Computed values

formula	symmetry	system	functional	remark	result
La2GeI2	P-3m1	holes	HSE06 + SOC	-	Seebeck coefficient at 600 K (doping 1e+18 per cm³) 76 μV/K; Seebeck coefficient at 600 K (doping 1e+19 per cm³) 511 μV/K; Seebeck coefficient at 600 K (doping 1e+20 per cm³) 342 μV/K; Seebeck coefficient at 600 K (doping 1e+21 per cm³) 177 μV/K
GaGeSe	R-3m, No. 166	mobile electrons	HSE06 + SOC	-	Seebeck coefficient at 600 K (doping 1e+18 per cm³) -313 μV/K; Seebeck coefficient at 600 K (doping 1e+19 per cm³) -144 μV/K; Seebeck coefficient at 600 K (doping 1e+20 per cm³) -110 μV/K
double perovskite Ba2ScNbO6	Fm-3m	holes	r²SCAN + SOC	-	Seebeck coefficient at 600 K (doping 1e+18 per cm³) 819 μV/K; Seebeck coefficient at 600 K (doping 1e+19 per cm³) 621 μV/K; Seebeck coefficient at 600 K (doping 1e+20 per cm³) 423 μV/K; Seebeck coefficient at 600 K (doping 1e+21 per cm³) 226 μV/K
proustite silver thioarsenite	-	hole transport	r²SCAN + SOC	-	Seebeck coefficient at 600 K (doping 1e+18 per cm³) 518 μV/K; Seebeck coefficient at 600 K (doping 1e+19 per cm³) 321 μV/K; Seebeck coefficient at 600 K (doping 1e+20 per cm³) 143 μV/K; Seebeck coefficient at 600 K (doping 1e+21 per cm³) 36 μV/K
SrBiSbO6	P-31c	holes	r²SCAN + SOC	The holes are so heavy that they may hop rather than move in bands, which the calculation assumes	Seebeck coefficient at 600 K (doping 1e+18 per cm³) 820 μV/K; Seebeck coefficient at 600 K (doping 1e+19 per cm³) 621 μV/K; Seebeck coefficient at 600 K (doping 1e+20 per cm³) 423 μV/K; Seebeck coefficient at 600 K (doping 1e+21 per cm³) 228 μV/K
SrV2O6	C222	holes	r²SCAN + SOC	The holes are so heavy that they may hop rather than move in bands, which the calculation assumes	Seebeck coefficient at 600 K (doping 1e+18 per cm³) 790 μV/K; Seebeck coefficient at 600 K (doping 1e+19 per cm³) 591 μV/K; Seebeck coefficient at 600 K (doping 1e+20 per cm³) 393 μV/K; Seebeck coefficient at 600 K (doping 1e+21 per cm³) 199 μV/K
BaAgScF6	P-31c, No. 163	mobile electrons	r²SCAN + SOC	-	Seebeck coefficient at 600 K (doping 1e+18 per cm³) -528 μV/K; Seebeck coefficient at 600 K (doping 1e+19 per cm³) -331 μV/K; Seebeck coefficient at 600 K (doping 1e+20 per cm³) -149 μV/K
sodium hexathiohypodiphosphate	C2/m, No. 12	hole transport	r²SCAN + SOC	-	Seebeck coefficient at 600 K (doping 1e+18 per cm³) 705 μV/K; Seebeck coefficient at 600 K (doping 1e+19 per cm³) 507 μV/K; Seebeck coefficient at 600 K (doping 1e+20 per cm³) 310 μV/K; Seebeck coefficient at 600 K (doping 1e+21 per cm³) 124 μV/K
TeS2	C2	electrons	HSE06 + SOC	-	Seebeck coefficient at 600 K (doping 1e+18 per cm³) -628 μV/K; Seebeck coefficient at 600 K (doping 1e+19 per cm³) -430 μV/K; Seebeck coefficient at 600 K (doping 1e+20 per cm³) -244 μV/K; Seebeck coefficient at 600 K (doping 1e+21 per cm³) -103 μV/K
CdZnSeS	R3m, No. 160	hole transport	HSE06 + SOC	-	Seebeck coefficient at 600 K (doping 1e+18 per cm³) 559 μV/K; Seebeck coefficient at 600 K (doping 1e+19 per cm³) 364 μV/K; Seebeck coefficient at 600 K (doping 1e+20 per cm³) 190 μV/K; Seebeck coefficient at 600 K (doping 1e+21 per cm³) 81 μV/K
K3ScSi2O7	P6_3/mmc, No. 194	mobile electrons	HSE06 + SOC	-	Seebeck coefficient at 600 K (doping 1e+18 per cm³) -520 μV/K; Seebeck coefficient at 600 K (doping 1e+19 per cm³) -324 μV/K; Seebeck coefficient at 600 K (doping 1e+20 per cm³) -145 μV/K; Seebeck coefficient at 600 K (doping 1e+21 per cm³) -37 μV/K
strontium ye'elimite (Sr4Al6O12(SO4))	I-43m, No. 217	hole transport	r²SCAN + SOC	-	Seebeck coefficient at 600 K (doping 1e+18 per cm³) 671 μV/K; Seebeck coefficient at 600 K (doping 1e+19 per cm³) 473 μV/K; Seebeck coefficient at 600 K (doping 1e+20 per cm³) 278 μV/K; Seebeck coefficient at 600 K (doping 1e+21 per cm³) 102 μV/K
BaCaTaN3	Cmcm	holes	HSE06 + SOC	-	Seebeck coefficient at 600 K (doping 1e+18 per cm³) 745 μV/K; Seebeck coefficient at 600 K (doping 1e+19 per cm³) 547 μV/K; Seebeck coefficient at 600 K (doping 1e+20 per cm³) 351 μV/K; Seebeck coefficient at 600 K (doping 1e+21 per cm³) 168 μV/K
Pb2TiO4	Pnma, No. 62	hole transport	r²SCAN + SOC	-	Seebeck coefficient at 600 K (doping 1e+18 per cm³) 708 μV/K; Seebeck coefficient at 600 K (doping 1e+19 per cm³) 510 μV/K; Seebeck coefficient at 600 K (doping 1e+20 per cm³) 314 μV/K; Seebeck coefficient at 600 K (doping 1e+21 per cm³) 134 μV/K
protoenstatite (magnesium metasilicate)	-	hole transport	r²SCAN + SOC	-	Seebeck coefficient at 600 K (doping 1e+18 per cm³) 760 μV/K; Seebeck coefficient at 600 K (doping 1e+19 per cm³) 561 μV/K; Seebeck coefficient at 600 K (doping 1e+20 per cm³) 363 μV/K; Seebeck coefficient at 600 K (doping 1e+21 per cm³) 165 μV/K
Sr2FeH6	Fm-3m, No. 225	hole transport	HSE06 + SOC	The holes are so heavy that they may hop rather than move in bands, which the calculation assumes	Seebeck coefficient at 600 K (doping 1e+18 per cm³) 961 μV/K; Seebeck coefficient at 600 K (doping 1e+19 per cm³) 763 μV/K; Seebeck coefficient at 600 K (doping 1e+20 per cm³) 565 μV/K; Seebeck coefficient at 600 K (doping 1e+21 per cm³) 368 μV/K
Sr6GeO8	Fm-3m, No. 225	hole transport	HSE06 + SOC	-	Seebeck coefficient at 600 K (doping 1e+18 per cm³) 772 μV/K; Seebeck coefficient at 600 K (doping 1e+19 per cm³) 573 μV/K; Seebeck coefficient at 600 K (doping 1e+20 per cm³) 375 μV/K; Seebeck coefficient at 600 K (doping 1e+21 per cm³) 178 μV/K
CsNbN2	Fd-3m	holes	HSE06 + SOC	-	Seebeck coefficient at 600 K (doping 1e+18 per cm³) 702 μV/K; Seebeck coefficient at 600 K (doping 1e+19 per cm³) 503 μV/K; Seebeck coefficient at 600 K (doping 1e+20 per cm³) 305 μV/K; Seebeck coefficient at 600 K (doping 1e+21 per cm³) 110 μV/K
K2PtTe2	Immm, No. 71	mobile electrons	HSE06 + SOC	-	Seebeck coefficient at 600 K (doping 1e+18 per cm³) -641 μV/K; Seebeck coefficient at 600 K (doping 1e+19 per cm³) -443 μV/K; Seebeck coefficient at 600 K (doping 1e+20 per cm³) -246 μV/K; Seebeck coefficient at 600 K (doping 1e+21 per cm³) -67 μV/K
Sn2OF5	C2/m, No. 12	mobile electrons	r²SCAN + SOC	-	Seebeck coefficient at 600 K (doping 1e+18 per cm³) -496 μV/K; Seebeck coefficient at 600 K (doping 1e+19 per cm³) -300 μV/K; Seebeck coefficient at 600 K (doping 1e+20 per cm³) -126 μV/K
ZnIn2SnAs4	I-42m, No. 121	hole transport	HSE06 + SOC	-	Seebeck coefficient at 600 K (doping 1e+18 per cm³) 528 μV/K; Seebeck coefficient at 600 K (doping 1e+19 per cm³) 348 μV/K; Seebeck coefficient at 600 K (doping 1e+20 per cm³) 176 μV/K; Seebeck coefficient at 600 K (doping 1e+21 per cm³) 72 μV/K
weberite calcium pyroantimonate	-	mobile electrons	r²SCAN + SOC	-	Seebeck coefficient at 600 K (doping 1e+18 per cm³) -448 μV/K; Seebeck coefficient at 600 K (doping 1e+19 per cm³) -254 μV/K; Seebeck coefficient at 600 K (doping 1e+20 per cm³) -94 μV/K
Sr3CaSe4	Cmmm, No. 65	hole transport	HSE06 + SOC	-	Seebeck coefficient at 600 K (doping 1e+18 per cm³) 587 μV/K; Seebeck coefficient at 600 K (doping 1e+19 per cm³) 390 μV/K; Seebeck coefficient at 600 K (doping 1e+20 per cm³) 202 μV/K; Seebeck coefficient at 600 K (doping 1e+21 per cm³) 72 μV/K
SrRh2Ge2	I4/mmm, No. 139	mobile electrons	r²SCAN + SOC	The undoped crystal's own electrons and holes change the coefficient by 10 μV/K or more up to 10²¹ per cm³ at 300 K, up to 10²¹ at 600 K and up to 10²¹ at 900 K, and the second set's often at heavier doping and lower temperature too. Those values hang on the overlap, and on giving electrons and holes the same relaxation time	Seebeck coefficient at 600 K (doping 1e+18 per cm³) -2 μV/K; Seebeck coefficient at 600 K (doping 1e+19 per cm³) -2 μV/K; Seebeck coefficient at 600 K (doping 1e+20 per cm³) -2 μV/K; Seebeck coefficient at 600 K (doping 1e+21 per cm³) -1 μV/K